Computed values

Zr6MoSn [Pm-3] / PBEsol / volume per atom: 21 Å³ per atom